When an In atom (bonded to 5 O; 2.82 Å from the defect) at interstitial H (charge -1; as H on metal; nearest metals In at 1.8 Å, Zn at 2.1 Å, In at 2.8 Å, Ga at 3.1 Å and Zn at 3.3 Å) in melt-quenched amorphous InGaZnO4 (quench rate 270 K/ps) is calculated with DFT (r2SCAN) (remark: such values missed their lab check, which had only other elements; a learned potential made the glass; usually not the lowest form at this charge; includes a lasting rearrangement of the glass), the quadrupole coupling C_Q of ¹¹⁵In is -146 MHz and the field-gradient asymmetry η is 0.29.